{"compound": "gaseous Ti(NEtMe)3", "system": "name: tris(ethylmethylamido)titanium", "method": "ωB97M-V//ωB97X-D3(BJ)", "Ti 3d share of the extra electron's orbital in the relaxed anion [%]": 88, "Ti 4s share of the extra electron's orbital in the relaxed anion [%]": 4, "root-mean-square radius of the extra electron's orbital in the relaxed anion [Å]": 1.3}
{"compound": "gaseous TiCl3(NH2)", "system": "name: amidotrichlorotitanium", "method": "ωB97M-V//ωB97X-D3(BJ)", "Ti 3d share of the extra electron's orbital in the relaxed anion [%]": 77, "Cl 3p share of the extra electron's orbital in the relaxed anion [%]": 13, "share of the extra electron's orbital in the relaxed anion that lies outside the free atoms' occupied shells [%]": 8, "root-mean-square radius of the extra electron's orbital in the relaxed anion [Å]": 1.3}
{"compound": "gaseous TiCl(OMe)3", "system": "name: chlorotrimethoxotitanium", "method": "ωB97M-V//ωB97X-D3(BJ)", "Ti 3d share of the extra electron's orbital in the relaxed anion [%]": 79, "O 2p share of the extra electron's orbital in the relaxed anion [%]": 5, "Cl 3p share of the extra electron's orbital in the relaxed anion [%]": 5, "share of the extra electron's orbital in the relaxed anion that lies outside the free atoms' occupied shells [%]": 9, "root-mean-square radius of the extra electron's orbital in the relaxed anion [Å]": 1.2}
{"compound": "gaseous Ti(OMe)4", "system": "name: tetramethoxotitanium", "method": "ωB97M-V//ωB97X-D3(BJ)", "Ti 3d share of the extra electron's orbital in the relaxed anion [%]": 82, "O 2p share of the extra electron's orbital in the relaxed anion [%]": 7, "share of the extra electron's orbital in the relaxed anion that lies outside the free atoms' occupied shells [%]": 8, "root-mean-square radius of the extra electron's orbital in the relaxed anion [Å]": 1.2}